Co4NbSb2Te2 (P42/m); r2SCAN meta-GGA; shear modulus 31 GPa; Young's modulus 82 GPa
Ir6ZnAl5 (Immm); r2SCAN meta-GGA; shear modulus 138 GPa; Young's modulus 349 GPa
HfN2Ti (P63/mmc); r2SCAN meta-GGA; shear modulus 188 GPa; Young's modulus 456 GPa
AlBCaO4 (Pnma); r2SCAN meta-GGA; shear modulus 80 GPa; Young's modulus 203 GPa
S3Sr5Te2 (P-3m1); r²SCAN+rVV10; shear modulus 30 GPa; Young's modulus 73 GPa
Al7Li3MgSb4Te8Zn (P1); r²SCAN+rVV10; shear modulus 18 GPa; Young's modulus 47 GPa
LiMg2N4ScSr2 (P21/m); r2SCAN meta-GGA; shear modulus 63 GPa; Young's modulus 154 GPa
B3Pd16 (C2/c); r2SCAN meta-GGA; shear modulus 44 GPa; Young's modulus 122 GPa